Simulation summary

CrSn15Te16 (#229)
functional: r2SCAN+rVV10
largest atomic moment: 3.94 μB
magnetisation: 0.05 T
size of the spin polarisation at Fermi level: 95 %
lead of parallel spins over the best other order: 7 meV per magnetic atom

Ca3InO (#221)
functional: r2SCAN meta-GGA
largest atomic moment: 0.11 μB
magnetisation: 0.03 T
size of the spin polarisation at Fermi level: 10 %
lead of parallel spins over the best other order: 8 meV per magnetic atom

Nb3MoSe8 (#160)
functional: r2SCAN+rVV10
largest atomic moment: 0.59 μB
magnetisation: 0.00 T
lead of parallel spins over the best other order: -16 meV per magnetic atom

Ba4Dy2Cu6NiO15 (Cmmm)
functional: r2SCAN meta-GGA
remark: 4f moments left out
largest atomic moment: 0.71 μB
magnetisation: 0.00 T
size of the spin polarisation at Fermi level: 0.00 %
lead of parallel spins over the best other order: -28 meV per magnetic atom

Ce5Sb4As (#139)
functional: r2SCAN+rVV10
largest atomic moment: 1.02 μB
magnetisation: 0.00 T
size of the spin polarisation at Fermi level: 0.00 %
lead of parallel spins over the best other order: -10 meV per magnetic atom

LiEuAg2P2 (P-3m1)
functional: r2SCAN meta-GGA
largest atomic moment: 6.62 μB
magnetisation: 0.00 T
size of the spin polarisation at Fermi level: 0.00 %
lead of parallel spins over the best other order: -8 meV per magnetic atom

Pb15CoS48 (#8)
functional: r2SCAN+rVV10
largest atomic moment: 2.35 μB
magnetisation: 0.00 T
lead of parallel spins over the best other order: -1 meV per magnetic atom

orthorhombic perovskite calcium manganate
functional: r2SCAN meta-GGA
largest atomic moment: 2.41 μB
magnetisation: 0.00 T
lead of parallel spins over the best other order: -42 meV per magnetic atom
observed: ordered moment = 2.7 μB (perovskite, for Mn, 97% of Mn as Mn4+)

K2Ir3O8 (#12)
functional: r2SCAN meta-GGA
largest atomic moment: 0.54 μB
magnetisation: 0.00 T
lead of parallel spins over the best other order: -48 meV per magnetic atom

Mn2SiO4 (Pnma)
functional: HSE06 hybrid DFT
largest atomic moment: 4.26 μB
magnetisation: 0.00 T
lead of parallel spins over the best other order: -27 meV per magnetic atom
observed: ordered moment = 5 μB (orthorhombic, for Mn, 4.2 K)

Ag16Hg7RuSi8O32 (#1)
functional: r2SCAN meta-GGA
remark: the magnetic order is undecided
largest atomic moment: 1.71 μB
magnetisation: 0.04 T
size of the spin polarisation at Fermi level: 1 %
lead of parallel spins over the best other order: 0.0 meV per magnetic atom

vanadium antimonate (VSbO4) (#109)
functional: r2SCAN meta-GGA
largest atomic moment: 1.51 μB
magnetisation: 0.35 T
lead of parallel spins over the best other order: 2 meV per magnetic atom

double perovskite Sr2ErMoO6
functional: r2SCAN meta-GGA
remark: 4f moments left out; the magnetic order is undecided
largest atomic moment: 0.52 μB
magnetisation: 0.09 T
lead of parallel spins over the best other order: 2 meV per magnetic atom

Ti3Bi2 (#166)
functional: r2SCAN meta-GGA
largest atomic moment: 0.69 μB
magnetisation: 0.00 T
size of the spin polarisation at Fermi level: 0.00 %
lead of parallel spins over the best other order: -26 meV per magnetic atom

CsNiAs (#129)
functional: r2SCAN+rVV10
remark: the magnetic order is undecided
largest atomic moment: 0.02 μB
magnetisation: 0.03 T
size of the spin polarisation at Fermi level: 2 %

VSi2O6 (#15)
functional: r2SCAN+U
remark: the magnetic order is undecided
largest atomic moment: 0.79 μB
magnetisation: 0.11 T
lead of parallel spins over the best other order: 0.0 meV per magnetic atom